First-principles data

[r²SCAN+rVV10//rev-vdW-DF2] the reaction NH3* → NH2* + H* on Mo(321) precovered with 9.0 C per nm², 1.11 nm² cell (remark: the same calculation in rev-vdW-DF2 missed its lab check on clean surfaces' barriers; the surface itself rearranges; the search may have missed a lower arrangement of the layer; may include a further rebuilding of the surface; any barrier to entering the layer is left out): energy of the transition state relative to the gas-phase reactant = -0.45 eV
[RPBE//rev-vdW-DF2] reaction Al(CH3CH(CH2)CH3)3* → Al(CH3CH(CH2)CH3)2* + CH3CH(CH2)CH3* on Al-terminated Al3Ti(110): energy of the transition state relative to the gas-phase reactant = 0.67 eV
[RPBE//rev-vdW-DF2] surface reaction SiH₃N(C(CH₃)(NCH₃))(CH₃)(ads) → Me-amd(ads) + SiH₃(ads) on Ru(101̄1), Me-amd: N,N'-dimethylacetamidinate (remark: it probably has a faster way to split; only an estimate, as no saddle converged; a reactant or product has no intact minimum): energy of the transition state relative to the gas-phase reactant = 0.19 eV
[rev-vdW-DF2] the reaction Si2H6* → SiH3SiH2* + H* on Mo/Si-terminated tetragonal MoSi2(110) (remark: this method missed its lab check; it probably has a faster way to split): energy of the transition state relative to the gas-phase reactant = -1.32 eV
[r²SCAN+rVV10//rev-vdW-DF2] SiBr₂I₂* → SiBrI₂* + Br* on Si-terminated TiSi(210) (b < c < a) (remark: the same calculation in rev-vdW-DF2 missed its lab check; an earlier saddle may be higher; it probably has a faster way to split; the saddle is mainly another motion than the bond's breaking): energy of the transition state relative to the gas-phase reactant = -1.91 eV
[RPBE//rev-vdW-DF2] the reaction SiI3CH3* → SiI2CH3* + I* on Si-terminated TaSi2(10-12): energy of the transition state relative to the gas-phase reactant = 0.76 eV
[optB88-vdW//rev-vdW-DF2] reaction Al(C2H5)3* → Al(C2H5)2* + C2H5* on Al/Ni-terminated NiAl(110) precovered with 4.3 CO per nm², 0.94 nm² cell (remark: the same calculation in rev-vdW-DF2 missed its lab check on clean surfaces' barriers): energy of the transition state relative to the gas-phase reactant = -1.11 eV, energy of the transition state less that on the clean surface, both relative to the gas = -0.13 eV
[r²SCAN+rVV10//rev-vdW-DF2] reaction O2* → 2 O* on Ir(111) precovered with 1.2 (MeCp) per nm², 1.61 nm² cell (remark: the same calculation in rev-vdW-DF2 missed its lab check on clean surfaces' barriers; any barrier to entering the layer is left out): energy of the transition state relative to the gas-phase reactant = -1.52 eV